Simulation summary

[DD-PBE0 on HSE06 geometries] C (space group Fd-3m), Fe on C's site, charge -1, spin 1/2, about C3v symmetry, nucleus: C with 4 C at 1.49 to 1.55 Å, 2.64 Å from the atom with the most spin, mean of 3 alike: A_iso(¹³C) = 16.8 MHz, b(¹³C) (where A∥ = a + 2b) = 1.85 MHz, atomic spin population (Voronoi partitioning) = 0.019 electrons
[PBEsol on HSE06 geometries] 4H-silicon carbide, substitutional Mg on the Si site next to substitutional Mg on the Si site, 4H polytype, charge +1, spin 5/2, on the hexagonal site of Si and the quasi-cubic site of Si, about Cs symmetry, nucleus: C with 3 Si at 1.84 to 1.85 Å and 1 Mg at 2.11 Å, 3.26 Å from the atom with the most spin (remark: not a gapped ground state in this method): A_iso(¹³C) = 4.42 MHz, b(¹³C) (where A∥ = a + 2b) = 4.10 MHz, atomic spin population (Voronoi partitioning) = 0.253 electrons
[r2SCAN on HSE06 geometries] monoclinic zirconium dioxide (space group P21/c, #14), substitutional Sr on the Zr site next to substitutional C on the O site, charge -1, spin 1/2, on the O site with 3 Zr at a mean 2.09 Å, about C1 symmetry, nucleus: C with 1 O at 1.44 Å and 2 Zr at 2.16 to 2.27 Å, part of the defect and with the most spin (remark: in a test radical the isotropic part was over 25% off the all-electron value): A_iso(¹³C) = 138 MHz, b(¹³C) (where A∥ = a + 2b) = 63.3 MHz
[HSE06] alpha-aluminum oxide (space group R-3c, #167), substitutional Hf on the Al site next to substitutional C on the Al site, charge +1, spin 1/2, about C3 symmetry, nucleus: C with 3 O at 1.39 Å, part of the defect and with the most spin (remark: this charge is never the stable one): A_iso(¹³C) = 502 MHz, b(¹³C) (where A∥ = a + 2b) = 76.8 MHz, atomic spin population (Voronoi partitioning) = 0.681 electrons, integrated s spin density inside the atomic PAW sphere = 0.077 electrons, PAW-sphere p spin population of the atom = 0.383 electrons